Calculated properties

Q: What does r2SCAN meta-GGA give for NaMg$_{2}$Ta$_{3}$Re$_{2}$ in P4/mmm?
A: The formation energy is -0.04 eV atom⁻¹.

Task: estimate the r2SCAN meta-GGA result for AgNb3Se6 in Cmc21.
Answer: density ρ 6.01 g cm⁻³, energy relative to competing phases 19 meV per atom, cohesive energy (E$_{coh}$) 4.62 eV atom⁻¹ and N(E$_{F}$) 0.42 per eV per atom